Simulation summary

## Ti at the coincidence interface of Cu(111) with Ti-terminated TiN(111), one solute atom per 0.66 nm², matched at 4:3 surface cells, rotated by 30°, TiN strained by -2.4% and -2.4%
PBEsol results
remark: the same calculation in r2SCAN missed its lab check; an idealized interface, with no sites tried inside the TiN; the conductor would break within itself first
solute-induced change in the work of separation per solute atom in the Rice-Wang model, solute on the Cu side after fracture (negative = embrittling): 0.11 eV

## Si at the Σ9 (114)[1-10] symmetric tilt grain boundary in bcc Mo, one solute atom per 0.84 nm²
RPBE results
remark: only its sign in r2SCAN was checked against measurements
effect of solute on work of separation, per solute atom, Rice-Wang (positive = cohesion-enhancing, negative = embrittling), without solute rearrangement to other surface sites: -0.43 eV